Simulation summary

Calculations on cleavage through a sheet of Nb on Co sites in the (111) plane of CoSi2 [Fm-3m] (fluorite-type structure, 2.05 Nb per nm² or 1 per 4 primitive cells of the plane, neutral cell, cut between atomic planes 1.53 Å apart, with Si outermost on both sides) with r2SCAN yield a normal traction T_n at rigid opening δ = 0.25 Å of 25.3 GPa, a normal traction T_n at rigid opening δ = 0.45 Å of 29.0 GPa, a normal traction T_n at rigid opening δ = 0.65 Å of 26.3 GPa, a normal traction T_n at rigid opening δ = 0.9 Å of 19.8 GPa, a normal traction T_n at rigid opening δ = 1.4 Å of 8.59 GPa and a normal traction T_n at rigid opening δ = 2.2 Å of 2.45 GPa.
Calculations on brittle cleavage along a (111) sheet of Ta solutes occupying Rh lattice sites in Rh [Fm-3m] (Ta areal density 4.0 nm⁻², i.e. 1 per 4 in-plane primitive cells, uncharged cell, interlayer spacing 2.19 Å at the cut) with r2SCAN (remark: r2SCAN probably overstates the clean faces' magnetism) yield a normal traction T_n at rigid opening δ = 0.25 Å of 30.3 GPa, a normal traction T_n at rigid opening δ = 0.45 Å of 36.1 GPa, a normal traction T_n at rigid opening δ = 0.49 Å of 36.2 GPa, a normal traction T_n at rigid opening δ = 0.65 Å of 34.6 GPa, a normal traction T_n at rigid opening δ = 0.9 Å of 29.0 GPa and a normal traction T_n at rigid opening δ = 1.4 Å of 16.7 GPa.
Calculations on brittle cleavage parallel to the (01-12) crystallographic plane of IrAl3 intermetallic [P6_3/mmc] (structure type Na3As, layer spacing d = 0.89 Å at the cleavage plane, two Ir–Al-terminated surfaces) with r2SCAN yield a normal traction T_n at rigid opening δ = 0.15 Å of 13.2 GPa, a normal traction T_n at rigid opening δ = 0.3 Å of 20.9 GPa, a normal traction T_n at rigid opening δ = 0.45 Å of 24.9 GPa, a normal traction T_n at rigid opening δ = 0.6 Å of 26.2 GPa, a normal traction T_n at rigid opening δ = 0.8 Å of 24.8 GPa and a normal traction T_n at rigid opening δ = 1.05 Å of 19.3 GPa.
Calculations on brittle cleavage along a (001) sheet of Pd solutes occupying Mo lattice sites in molybdenum silicide (MoSi2) [I4/mmm] (C11b structure, Pd sheet of 2.44 nm⁻² or 1 per 4 primitive surface cells, uncharged cell, fracture plane between atomic layers spaced 1.33 Å, Si outermost on each face) with r2SCAN yield a normal traction T_n at rigid opening δ = 2.2 Å of 4.49 GPa.
Calculations on brittle cleavage along a (111) sheet of In solutes occupying Cu lattice sites in Cu [Fm-3m] (In areal density 9.04 nm⁻², i.e. 1 per 2 in-plane primitive cells, uncharged cell, interlayer spacing 2.06 Å at the cut) with r2SCAN yield a normal traction T_n at rigid opening δ = 0.25 Å of 10.9 GPa, a normal traction T_n at rigid opening δ = 0.45 Å of 12.7 GPa, a normal traction T_n at rigid opening δ = 0.65 Å of 12.1 GPa, a normal traction T_n at rigid opening δ = 0.9 Å of 10.3 GPa, a normal traction T_n at rigid opening δ = 1.4 Å of 5.91 GPa and a normal traction T_n at rigid opening δ = 2.2 Å of 1.90 GPa.
With r2SCAN, we obtain for brittle cleavage parallel to the (10-10) crystallographic plane of indium nitride (InN) [P6_3mc] (hexagonal wurtzite, split between atomic layers originally 2.05 Å apart, In and N in both surface layers) a normal traction T_n at rigid opening δ = 0.15 Å of 15.8 GPa, a normal traction T_n at rigid opening δ = 0.3 Å of 23.0 GPa, a normal traction T_n at rigid opening δ = 0.45 Å of 25.1 GPa, a normal traction T_n at rigid opening δ = 0.6 Å of 24.5 GPa, a normal traction T_n at rigid opening δ = 0.8 Å of 21.7 GPa and a normal traction T_n at rigid opening δ = 1.05 Å of 17.1 GPa.
Calculations on brittle cleavage parallel to the (110) crystallographic plane of BP [F-43m] (both surfaces B–P terminated, initial interplanar distance 1.60 Å at the cleavage plane) with r2SCAN yield a normal traction T_n at rigid opening δ = 1.4 Å of 21.5 GPa, a normal traction T_n at rigid opening δ = 1.9 Å of 8.38 GPa, a normal traction T_n at rigid opening δ = 2.6 Å of 2.22 GPa and a normal traction T_n at rigid opening δ = 3.6 Å of 0.40 GPa.
Calculations on brittle cleavage parallel to the (10-10) crystallographic plane of hafnium sulfide (HfS2) [P-3m1] (1T polytype, split across a 1.05 Å interplanar gap, sulfur exposed on both sides) with r2SCAN+rVV10 yield a normal traction T_n at rigid opening δ = 1.05 Å of 11.5 GPa, a normal traction T_n at rigid opening δ = 1.4 Å of 7.52 GPa, a normal traction T_n at rigid opening δ = 1.9 Å of 3.89 GPa, a normal traction T_n at rigid opening δ = 2.6 Å of 1.72 GPa and a normal traction T_n at rigid opening δ = 3.6 Å of 0.64 GPa.
Calculations on cleavage through a sheet of P on Si sites in the (111) plane of Si [Fd-3m] (3.9 P per nm² or 1 per 2 primitive cells of the plane, neutral cell, cut between atomic planes 2.36 Å apart) with r2SCAN yield a normal traction T_n at rigid opening δ = 0.25 Å of 15.7 GPa, a normal traction T_n at rigid opening δ = 0.39 Å of 17.4 GPa, a normal traction T_n at rigid opening δ = 0.45 Å of 17.3 GPa, a normal traction T_n at rigid opening δ = 0.65 Å of 14.7 GPa, a normal traction T_n at rigid opening δ = 0.9 Å of 11.9 GPa and a normal traction T_n at rigid opening δ = 1.4 Å of 8.24 GPa.
With r2SCAN, we obtain for brittle cleavage parallel to the (0001) crystallographic plane of Re [P6_3/mmc] (fracture between adjacent planes of atoms initially 2.23 Å apart) (remark: in r2SCAN the structure is unstable, or nearly so, even before it's strained) a normal traction T_n at rigid opening δ = 0.15 Å of 24.4 GPa, a normal traction T_n at rigid opening δ = 0.3 Å of 37.9 GPa, a normal traction T_n at rigid opening δ = 0.45 Å of 43.5 GPa, a normal traction T_n at rigid opening δ = 0.54 Å of 44.3 GPa, a normal traction T_n at rigid opening δ = 0.6 Å of 44.0 GPa and a normal traction T_n at rigid opening δ = 0.8 Å of 39.9 GPa.
With r2SCAN, we obtain for brittle cleavage along a (111) sheet of Ni solutes occupying Ir lattice sites in Ir [Fm-3m] (Ni areal density 3.91 nm⁻², i.e. 1 per 4 in-plane primitive cells, uncharged cell, interlayer spacing 2.22 Å at the cut) (remark: r2SCAN probably overstates the clean faces' magnetism) a normal traction T_n at rigid opening δ = 0.25 Å of 35.8 GPa, a normal traction T_n at rigid opening δ = 0.45 Å of 41.5 GPa, a normal traction T_n at rigid opening δ = 0.65 Å of 38.4 GPa, a normal traction T_n at rigid opening δ = 0.9 Å of 30.3 GPa, a normal traction T_n at rigid opening δ = 1.4 Å of 15.8 GPa and a normal traction T_n at rigid opening δ = 2.2 Å of 4.70 GPa.